Simulation summary

Task: estimate the DFT (r2SCAN) result for Sr₂GaSn₃ [P6₃/mmc, hexagonal].
Answer: volume 31.0 Å³/atom